Simulation summary

Crystal; Symmetry; System; Method; Remark; Result
cubic double perovskite Ba2MgWO6; -; La substitutional on Ba (LaBa); r2SCAN with HSE06 band edges; further charges may be stable; spectral width of the emission at T = 300 K (h⁺ capture, initial q = 0) 0.66 eV
ZnSnAsP; I212121; Sn-on-Zn antisite (SnZn), in the growth that favours it most; r2SCAN with HSE06 band edges; further charges may be stable; formation energy ΔE_f with the Fermi level at the center of the bandgap 0.70 eV
YB3O6; Ibam; Be on B's site, site 4b at 0.5 0 0.25; r2SCAN with HSE06 band edges; further charges may be stable; "no. of unpaired electrons for defect charge 0 1; no. of unpaired electrons for defect charge -1 0.00"
MgZnTe2; P-4m2; Zn on Te's site; r2SCAN+rVV10 with HSE06 band edges; -; "no. of unpaired electrons for defect charge +2 0.00; no. of unpaired electrons for defect charge +1 1; no. of unpaired electrons for defect charge 0 0.00; no. of unpaired electrons for defect charge -1 1; no. of unpaired electrons for defect charge -2 0.00"
RuSi2; Cmce; (100) surface, ending in Ru over 4 Si, from the bulk band edges; HSE; -; conduction band minimum below the vacuum level 3.30 eV
zinc-blende InP; F-43m; Ba on In's site; r2SCAN+rVV10 with HSE06 band edges; -; "no. of unpaired electrons for defect charge +1 0.00; no. of unpaired electrons for defect charge 0 1; no. of unpaired electrons for defect charge -1 0.00"
TiGe2 (11-21); P6222; TiGe2-terminated, with TiGe2 and TiGe2 beneath; r²SCAN; -; work function Φ 4.20 eV
Sc2Fe3Si; P63/mmc; (0001) surface, ending in Si over Sc; r²SCAN; -; work function Φ 3.91 eV
MnFe6Ge6; P6/mmm; neutral missing Mn atom (VMn), Mn-rich; r²SCAN; -; "unrelaxed E_form 0.79 eV; change in total magnetization -4.4 μB"
Zr6In2N; Fm-3m; (110) surface, ending in 4 Zr over Zr2In2N; r²SCAN; -; work function Φ 3.24 eV
NdPt2 (111); Fd-3m; terminated by a half layer of Pt, with Nd beneath; r²SCAN; -; work function Φ 3.33 eV
AgCdInS3; Cm; missing S atom (VS), site 2a at 0.5 0 0.25; r2SCAN+rVV10 with HSE06 band edges; -; "(2+/0) level relative to the valence band maximum 0.06 eV; (2+/0) level's depth below the conduction band minimum 1.20 eV"